Formula  Symmetry  Case  Method  Remark  Result
A15 Cr3Ir  -  Nb dopant on a Cr site (Nb_{Cr}), substitution level 1/24  PBEsol  -  electronic DOS in a window of about ±0.4 eV centered on the Fermi energy 1.349 states/eV per atom
ordered Hf0.25Ti0.75Si  Pmc21  neutral vacancy on the Hf sublattice (V_{Hf}), 32-atom simulation cell  r2SCAN+SOC  -  electronic DOS in a window of about ±0.4 eV centered on the Fermi energy 0.457 states/eV per atom
BaAu3Bi3  P63/m  -  HSE06  -  electronic DOS in a window of about ±0.4 eV centered on the Fermi energy 0.305 states/eV per atom
Ca2PdAu3In2  P3m1  neutral vacancy on the Au sublattice (V_{Au}) (next to 1 Au, 4 Ca, 3 In and 3 Pd), 32-atom simulation cell  r2SCAN+SOC  -  electronic DOS in a window of about ±0.4 eV centered on the Fermi energy 0.432 states/eV per atom
TiPt9Pd2  P4/mmm  neutral vacancy on the Pd sublattice (V_{Pd}), 24-atom simulation cell  BEEF-vdW  -  electronic DOS in a window of about ±0.4 eV centered on the Fermi energy 1.057 states/eV per atom
MgScAu4Al2  R-3m  neutral Au antisite on the Al site (Au_{Al}), 32-atom simulation cell  HISS  -  electronic DOS in a window of about ±0.4 eV centered on the Fermi energy 0.311 states/eV per atom
TiNiSi  P-62m  neutral vacancy on the Ti sublattice (V_{Ti}), 27-atom simulation cell  HSEsol  -  electronic DOS in a window of about ±0.4 eV centered on the Fermi energy 0.422 states/eV per atom
Co2PtTe4  Fd-3m  neutral native Te interstitial (Te_{i}), 28-atom simulation cell  r2SCAN+rVV10  -  electronic DOS in a window of about ±0.4 eV centered on the Fermi energy 0.382 states/eV per atom
VCo3Si5  I-4m2  Pt dopant on a Co site (Pt_{Co}) (next to 8 Si), substitution level 1/12  HSE06  -  electronic DOS in a window of about ±0.4 eV centered on the Fermi energy 0.233 states/eV per atom
Pt7Ag5  P2/m  -  PBEsol  -  electronic DOS in a window of about ±0.4 eV centered on the Fermi energy 0.848 states/eV per atom; Hill shear modulus 58.15 GPa; Young's modulus (Voigt–Reuss–Hill average) 159.3 GPa; Poisson's ratio (Voigt–Reuss–Hill average) 0.370; isotropic aggregate VP 4.077 km/s; aggregate shear-wave velocity VS 1.852 km/s
FeCo2PdN  P2/m  -  r²SCAN  -  electronic DOS in a window of about ±0.4 eV centered on the Fermi energy 0.579 states/eV per atom; spin polarisation in the vicinity of the Fermi level -72.69 %; highest spin moment of any atom 2.961 μB
Nb8Pd  I4/mmm  neutral N interstitial (N_{i}), 27-atom simulation cell  PBEsol  -  electronic DOS in a window of about ±0.4 eV centered on the Fermi energy 0.848 states/eV per atom
ordered Mg0.75Zn0.25Cu2  Cm  -  HISS  -  electronic DOS in a window of about ±0.4 eV centered on the Fermi energy 0.276 states/eV per atom
Mn2ZnO6  P-31m  -  r²SCAN  -  electronic DOS in a window of about ±0.4 eV centered on the Fermi energy 0.424 states/eV per atom; spin polarisation in the vicinity of the Fermi level 98.84 %; highest spin moment of any atom 2.354 μB
Hf2Zr2NbS10  P3m1  neutral Hf vacancy (site 2 of 2), 45-atom cell  r2SCAN+rVV10  doubtful: the cells may differ in a second way, such as a distortion that only some of them made, so their differences needn't come from the stated change  electronic DOS in a window of about ±0.4 eV centered on the Fermi energy 0.113 states/eV per atom
SrPt4ZnSb  P-1  neutral vacancy on the Zn sublattice (V_{Zn}), 42-atom simulation cell  r²SCAN  -  electronic DOS in a window of about ±0.4 eV centered on the Fermi energy 0.301 states/eV per atom